Q: What does PET-OMat-S (machine-learned potential) give for tetragonal Al₂CuAgIr₂ (P4mm, No. 99) (remark: without LO-TO splitting)?
A: The highest zone-center phonon is 337 cm-1.

Q: What does PBEsol give for tetragonal Ga₂Cu₂La (P4/nmm, No. 129) (remark: without LO-TO splitting)?
A: The highest zone-center phonon is 221 cm-1.